First-principles data

- MgY$_2$GeO$_6$ (R$\bar{3}$): r2SCAN volume 10.9 Å³/atom